DFT results

Task: estimate the r2SCAN result for Sn2SbNbO6 (Pmm2) (on the lattice of Pb2SbNbO6).
Answer: average DOS within approximately ±0.2 eV of the Fermi level 0.226 states/eV per atom